{"compound": "Rb2K2CdBi2", "space_group": "R-3m, No. 166", "method": "r2SCAN", "ΔHf [eV atom⁻¹]": -0.5}
{"compound": "Mn2Ru5Co", "space_group": "P3m1, No. 156", "method": "r2SCAN", "ΔHf [eV atom⁻¹]": 0.1}
{"compound": "Ag8CuBi3", "space_group": "P3m1, No. 156", "method": "HSE06", "ΔHf [eV atom⁻¹]": 0.2}
{"compound": "LaCu2AsP", "space_group": "Cmcm", "method": "PBEsol", "ΔHf [eV atom⁻¹]": -0.7}
{"compound": "C4H6S4", "space_group": "P21/c, No. 14", "method": "rVV10", "ΔHf [eV atom⁻¹]": -0.1}
{"compound": "BeMn4Se3Te2", "space_group": "Imm2, No. 44", "method": "PBEsol", "remark": "not the ground state", "ΔHf [eV atom⁻¹]": -0.1}
{"compound": "In2N", "space_group": "P63mc, No. 186", "method": "OFR2", "remark": "doubtful: it includes the strain energy of another functional's geometry", "ΔHf [eV atom⁻¹]": 0.1}
{"compound": "VSn2", "space_group": "P6222", "method": "SevenNet-l3i5 (machine-learned potential)", "ΔHf [eV atom⁻¹]": 0.2}
{"compound": "SrAg2BiF8", "space_group": "P-1, No. 2", "method": "SevenNet-l3i5 (machine-learned potential)", "ΔHf [eV atom⁻¹]": -2.3}
{"compound": "KHg2PSe4", "space_group": "I222", "method": "SevenNet-l3i5 (machine-learned potential)", "remark": "doubtful: it relaxed to a cell whose proportions differ from the given one's by over 8%", "ΔHf [eV atom⁻¹]": -0.4}
{"compound": "NbW3Se7Te", "space_group": "P3m1, No. 156", "method": "rVV10", "ΔHf [eV atom⁻¹]": -0.5}
{"compound": "V9S8", "space_group": "P1, No. 1", "method": "PET-OMat-S (machine-learned potential)", "ΔHf [eV atom⁻¹]": -0.9}
{"compound": "Cu3Rh", "space_group": "P63/mmc, No. 194", "method": "PBEsol", "ΔHf [eV atom⁻¹]": 0.1}
{"compound": "In6NSb5", "space_group": "Pmmm", "method": "r2SCAN", "ΔHf [eV atom⁻¹]": 0.3}
{"compound": "C17H15NS4", "space_group": "P1", "method": "r2SCAN+D3(BJ)", "ΔHf [eV atom⁻¹]": 0.0}
{"compound": "Hf2Ir2Co2InPb", "space_group": "P-4m2, No. 115", "method": "PBEsol", "ΔHf [eV atom⁻¹]": -0.3}